When Mg3Sn2Te5 (C2/m) is calculated with PET-OMAD-S (machine-learned potential), the energy of formation is -0.60 eV per atom.

When Cu2 Na1 Se4 V1 (P-42m, tetragonal) is calculated with r2SCAN, the energy of formation is -0.73 eV per atom.

We ran AM05 on Ag1 Al1 Te2 (P3m1, trigonal) and found that its energy of formation is -0.20 eV per atom.

We ran LDA on Y2LaCu (P4mm) and found that its energy of formation is -0.03 eV per atom.

When Bi4 Hf1 Pt4 Ti2 (I-42m, tetragonal) is calculated with SCAN (remark: doubtful: it includes the strain energy of another functional's geometry), the energy of formation is -0.74 eV per atom.

When cubic antiperovskite Mg3NAs is calculated with TM, the energy of formation is -0.80 eV per atom.

We ran PBEsol on As1 In4 P2 Sb1 (P-4m2, tetragonal) and found that its energy of formation is -0.14 eV per atom.

We ran r2SCAN+SOC on Ga1 La2 Si2 (P4/mbm, tetragonal) and found that its energy of formation is -0.69 eV per atom.

When Al2 Ga1 Mg2 (P2/m, monoclinic) is calculated with HSE06 (remark: doubtful: it includes the strain energy of another functional's geometry), the energy of formation is -0.02 eV per atom.

When Nb1 P4 Ta1 W2 (P-6m2, hexagonal) is calculated with mBEEF, the energy of formation is -0.62 eV per atom.

When W3TaSi2C6 (P3m1) is calculated with MS-B86bl, the energy of formation is 0.39 eV per atom.

We ran LDA on Br5 I1 In1 Na2 Sb1 (P1, triclinic) and found that its energy of formation is -1.40 eV per atom.